DFT-LDA run on C26H16Se2 in P21/c finished: calculated smallest direct gap = 2.039 eV
hybrid DFT (HSE06) run on trigonal TaNb2MoCo8 in #156, at 5 GPa (remark: doubtful) finished: net magnetization = 1.57 μ_B/atom
MACE-MPA-0 (machine-learned potential) run on CoNi3Si4 in R3, +3% biaxial strain in the (11-20) plane finished: strain energy = 18.19 meV per atom, average of the two in-plane principal stresses (tension taken as positive) = 8.437 GPa
SCAN run on rhombohedral Rb2K2SnBi2 in #166 (remark: doubtful: it includes the strain energy of another functional's geometry) finished: enthalpy of formation = -0.26 eV atom⁻¹
rev-vdW-DF2 run on InB3N4 in Cm finished: average nearest-neighbor distance at the 4-coordinate In site = 2.119 Å
DFT (r2SCAN) run on Cu3AgCd2Si2S8 in C2 finished: conduction-band effective mass = 0.21 m_0
PET-OMat-S (machine-learned potential) run on trigonal CsRbPdSi2 in #156 finished: enthalpy of formation = -0.04 eV atom⁻¹
r2SCAN+rVV10 run on tetragonal CeCoSi in #129, +0.75% uniaxial strain along [001] finished: N(E) within ~0.2 eV of EF = 0.995 states/eV per atom, spin polarisation near the Fermi level = 81.22 %, largest on-site spin moment = 0.687 μ_B
DFT (r2SCAN) run on cubic KMnCl3 (potassium manganese trichloride) in #221 finished: cell volume per atom = 25.0 Å^3/atom
DFT-LDA run on hexagonal CsNaPdSi2 in #187 finished: B0 = 26 GPa
rSCAN run on α-gallium sesquioxide finished: calculated Eg = 3.39 eV; vs lab value: band gap = 5.1 eV (α, corundum)
DFT (r2SCAN) run on trigonal Cu7Pd2 in #162 finished: ρ = 9.788 g cm⁻³, average nearest-neighbor distance = 2.536 Å, lattice parameter along the a axis = 4.529 Å, unit-cell parameter c = 6.280 Å, average nearest-neighbor distance at the 12-coordinate Cu site = 2.592 Å